Simulation summary

| crystal | symmetry | case | theory | remark | pairwise interaction energy ΔE_int (positive = repulsive) [eV] |
|---|---|---|---|---|---|
| Hf₉Zr₃N₅F | No. 2 | short dopant–dopant distance | HISS | doubtful: it includes the strain energy of another functional's geometry | -0.040 |
| Mg₂Pb₄Se₅I | No. 156 | dopants on mutually distant sites | PET-OMat-S (machine-learned potential) | doubtful: the cells may differ in a second way, such as a distortion that only some of them made, so their differences needn't come from the stated change | 0.659 |
| Nb₇B₆S | No. 2 | dopants on mutually distant sites | DFT-PBEsol | doubtful | 0.161 |
| Mg2Zn4S5N | Pc | far pair | hybrid DFT (HSE06) | doubtful: it includes the strain energy of another functional's geometry | -0.262 |
| Ti₄MoRh₁₁ | No. 123 | intermediate pair configuration | hybrid DFT (HSE06) | doubtful: it includes the strain energy of another functional's geometry | 0.256 |
| Zn₈CdSe₉ | No. 8 | short dopant–dopant distance | DFT (r2SCAN) | - | 0.078 |
| ScTi₇In₂C₄P₂ | No. 39 | dopants on mutually distant sites | CHGNet 0.3.0 (machine-learned potential) | doubtful: the cell, or its vacuum, may be too small for this result | -0.020 |
| Ta₉As₂Te₁₆ | No. 1 | intermediate pair configuration | HSE06+D3(BJ) | doubtful: it includes the strain energy of another functional's geometry | 0.085 |
| Zr₅ScNbRh₅ | No. 1 | dopants on mutually distant sites | r2SCAN+SOC | doubtful: it includes the strain energy of another functional's geometry | -0.123 |
| Hf₂Zr₆AsP₇ | No. 123 | dopants on mutually distant sites | SCAN+rVV10 | doubtful: it includes the strain energy of another functional's geometry | 0.077 |
| TiCo₇Al₈ | No. 65 | intermediate pair configuration | DFT (r2SCAN) | doubtful: the reference from which the result counts may be unsound | -0.429 |
| Sr₇CaSb₂As₂ | No. 74 | dopants on mutually distant sites | r2SCAN+SOC | doubtful: it includes the strain energy of another functional's geometry | -0.041 |
| BeZn₈Te₉ | No. 8 | intermediate pair configuration | HISS | doubtful: it includes the strain energy of another functional's geometry | -0.052 |
| Li₁₇CoO₁₈ | No. 5 | intermediate pair configuration | Hartree-Fock | doubtful: it includes the strain energy of another functional's geometry | -8.225 |
| HfPb₅O₈ | No. 66 | short dopant–dopant distance | PET-OMat-S (machine-learned potential) | - | -0.342 |
| Mn₇VB₈ | No. 2 | intermediate pair configuration | r2SCAN+rVV10 | doubtful: it includes the strain energy of another functional's geometry | 0.015 |
| Zr₇TiCo₄ | No. 1 | intermediate pair configuration | hybrid DFT (HSE06) | doubtful: it includes the strain energy of another functional's geometry | -0.042 |
| WTiMo₂Se₇S | No. 1 | intermediate pair configuration | PET-MAD-S 1.6 (machine-learned potential) | doubtful: it includes the strain energy of another functional's geometry | 0.070 |
| Fe₈Al₇Pt | No. 65 | intermediate pair configuration | DFT-PBEsol | doubtful: the cells may differ in a second way, such as a distortion that only some of them made, so their differences needn't come from the stated change | 0.084 |
| Ir₆Cu₆Al₁₁Ga | No. 1 | intermediate pair configuration | HISS | doubtful: it includes the strain energy of another functional's geometry | -0.168 |
| Pt₇SbS₈ | No. 1 | dopants on mutually distant sites | DFT-PBEsol | - | 0.568 |
| MnRu₇Si₄ | No. 8 | short dopant–dopant distance | DFT-PBEsol | doubtful: the reference from which the result counts may be unsound | -0.083 |
| ZrIn₇S₈ | No. 8 | dopants on mutually distant sites | DFT-PBEsol | doubtful: the reference from which the result counts may be unsound | -0.315 |
| Pt₃Pd₃S₁₁Cl | No. 1 | dopants on mutually distant sites | mBEEF | doubtful: it includes the strain energy of another functional's geometry | 0.120 |
| Ti₄Nb₄Mo₇Pb | No. 74 | dopants on mutually distant sites | vdW-DF3-opt1 | doubtful: it includes the strain energy of another functional's geometry | 0.438 |
| Y2Sc2CdIn11 | Cm | close pair | r2SCAN+SOC | doubtful: the reference from which the result counts may be unsound | -0.099 |
| Rh₆Sn₆SbS₅ | No. 1 | dopants on mutually distant sites | hybrid DFT (HSE06) | doubtful: it includes the strain energy of another functional's geometry | -0.266 |
| Ga₈Al₄As₂BiSb₉ | No. 6 | short dopant–dopant distance | DFT (r2SCAN) | - | -0.006 |
| AlZn₇S₅Te₃ | No. 1 | dopants on mutually distant sites | DFT-PBEsol | doubtful: the reference from which the result counts may be unsound | 0.031 |
| Bi₂CN₁₇ | No. 1 | intermediate pair configuration | HSE06+D3(BJ) | doubtful: it includes the strain energy of another functional's geometry | -0.830 |
| Na₆Ca₃Ge₃Se₂Br₁₆ | No. 1 | intermediate pair configuration | DFT (LDA) | doubtful: it includes the strain energy of another functional's geometry | -1.353 |
| Zn₂Si₃₃C₃₅ | No. 146 | dopants on mutually distant sites | optPBE-vdW | doubtful: it includes the strain energy of another functional's geometry | -0.255 |